Computed values

crystal & space group & system & theory & remark & accepting-mode phonon energy ħΩ for charge state +1, along the +1/0 configuration coordinate [meV] & relaxation energy in charge state 0, from the equilibrium geometry of charge state +1 [eV] & SHR in charge state 0, from the geometry of charge state +1 & accepting-mode phonon energy ħΩ for charge state 0, along the +1/0 configuration coordinate [meV] & emission FWHM at 0 K for electron capture in charge state +1 [eV] \\
\hline
monoclinic HfO2 & P21/c & Al on Hf's site next to interstitial H, net spin 1 μB at charge +1 and 0 μB at charge 0 & DD-r2SCAN & the same atoms are lower as another defect; such values missed their lab check & 28 & 1.34 & 37 & 32 & 0.56 \\